Simulation summary

Experimentally, Si (diamond type, Fd-3m) has a cohesive energy of 4.68 eV per atom (Born-Haber cycle). Experimentally, Si (diamond, Fd-3m) has a density of 2.32 g/cm³ (295 K). At the PBE level, Si (I-42d) (no spin) shows a density of 2.58 g/cm³ and a cohesive energy of 4.35 eV/atom.
At the r²SCAN+U+rVV10 level, Cr<sub>2</sub>VO<sub>6</sub> (#33) shows a largest atomic moment of 2.13 μB, a magnetisation of 0.67 T and a lead of parallel spins over the best other order of 25 meV per magnetic atom.
According to DD-r²SCANH with spin-orbit coupling, Ba4As2O (Cmce) has an excess of the least direct gap over the band gap by DD-r2SCANH of 0.00 eV.
At the PBE level, Fe<sub>2</sub>NiP<sub>6</sub> (#58) shows a net moment of 0.00 μB per atom.
At the r²SCAN+rVV10 level, Li<sub>2</sub>SnTeI<sub>2</sub> (#139) shows a calculated band gap of 0.38 eV.
According to r2SCAN, MnBi<sub>4</sub> (#65) has a density of 9.49 g/cm³, a cohesive energy of 2.39 eV/atom and a states at Fermi level of 0.51 per eV per atom.
At the PBE level, RhBe<sub>3</sub> (#194) shows a shear modulus of 38 GPa and a Young's modulus of 107 GPa.
At the r2SCAN level, FeSn<sub>2</sub>S<sub>5</sub> (#20) shows a density of 3.76 g/cm³, an energy above competing phases of 78 meV/atom and a cohesive energy of 3.67 eV/atom.
At the r2SCAN level, Cs2PtO2 (Immm) (no spin) shows a calculated least direct gap of 1.45 eV.
At the PBE level, Cs<sub>5</sub>KS<sub>2</sub> (#140) shows an energy of formation of -0.73 eV per atom.
At the r2SCAN level, ZrNbB<sub>4</sub> (#71) shows a net moment of 0.00 μB per atom.
According to r²SCAN+rVV10, LiBi<sub>2</sub>AuSe<sub>4</sub> (#15) has a density of 7.68 g/cm³, an energy above competing phases of 40 meV/atom and a cohesive energy of 3.19 eV/atom.